Calculated properties

Formula  Space group  measured  Theory  Result
LaGdCuO₄  No. 57  -  r²SCAN+U  ρ_calc 7.59 g/cm³; decomposition energy (negative if stable) 10 meV atom⁻¹
Y₂Bi₂Te₃  No. 166  -  r²SCAN+D4  ρ_calc 6.54 g/cm³; decomposition energy (negative if stable) 70 meV atom⁻¹; electronic density of states at the Fermi level N(EF) 0.234 per eV per atom
Mg4B6O12S  I-43m  -  r²SCAN  ρ_calc 2.83 g/cm³; decomposition energy (negative if stable) -4 meV atom⁻¹; cohesive energy Ec 6.17 eV per atom
V₂Os₇C  No. 194  -  r²SCAN  ρ_calc 18.57 g/cm³; decomposition energy (negative if stable) 23 meV atom⁻¹; cohesive energy Ec 7.56 eV per atom; electronic density of states at the Fermi level N(EF) 0.55 per eV per atom
ordered Zr₀.₈Ti₀.₂O  No. 157  -  r²SCAN+U  ρ_calc 6.58 g/cm³; decomposition energy (negative if stable) 48 meV atom⁻¹
TiAuAl  F-43m  -  r²SCAN  ρ_calc 8.08 g/cm³; cohesive energy Ec 4.41 eV per atom
rutile CoO₂  -  -  r²SCAN  ρ_calc 5.91 g/cm³; decomposition energy (negative if stable) -7 meV atom⁻¹; cohesive energy Ec 4.59 eV per atom; electronic density of states at the Fermi level N(EF) 0.18 per eV per atom
cubic Laves phase CuBe₂  -  -  r²SCAN  ρ_calc 5.11 g/cm³; decomposition energy (negative if stable) -32 meV atom⁻¹; cohesive energy Ec 3.98 eV per atom; electronic density of states at the Fermi level N(EF) 0.14 per eV per atom
Ga₂S₃  No. 44  Ga2S3 (Cc): cohesive energy = 3.92 eV per atom (heats of formation); Ga2S3 (α): density = 3.65 g/cm³  r²SCAN  ρ_calc 3.56 g/cm³; decomposition energy (negative if stable) -29 meV atom⁻¹; cohesive energy Ec 3.72 eV per atom
InGa₂P₃  No. 156  -  r²SCAN+rVV10  ρ_calc 4.40 g/cm³; decomposition energy (negative if stable) 36 meV atom⁻¹; cohesive energy Ec 3.65 eV per atom
Sc₂MgB₆  No. 55  -  r²SCAN  ρ_calc 3.32 g/cm³; decomposition energy (negative if stable) 62 meV atom⁻¹; cohesive energy Ec 5.82 eV per atom; electronic density of states at the Fermi level N(EF) 0.19 per eV per atom
ZnWO4  P2/c  density = 7.872 g/cm³ (sanmartinite, X-ray density)  r²SCAN  ρ_calc 7.91 g/cm³; decomposition energy (negative if stable) -54 meV atom⁻¹; cohesive energy Ec 5.61 eV per atom
demicheleite-(I) (BiSI)  Pnma  density = 6.87 g/cm³ (298 K, X-ray)  r²SCAN  ρ_calc 6.22 g/cm³; cohesive energy Ec 2.65 eV per atom
Al2WO6  P42/mnm  -  r²SCAN+U  ρ_calc 6.40 g/cm³; decomposition energy (negative if stable) 4 meV atom⁻¹
MgB4  P6/mmm  MgB4 (Pnma): density = 2.495 g/cm³ (pycnometry)  r²SCAN+rVV10  ρ_calc 2.64 g/cm³; cohesive energy Ec 5.27 eV per atom; electronic density of states at the Fermi level N(EF) 0.172 per eV per atom
BeS  No. 186  BeS (F-43m): cohesive energy = 824 kJ/mol (heats of formation); BeS (cubic, F-43m): density = 2.36 g/cm³ (298 K)  r²SCAN  ρ_calc 2.35 g/cm³; decomposition energy (negative if stable) -1222 meV atom⁻¹; cohesive energy Ec 4.59 eV per atom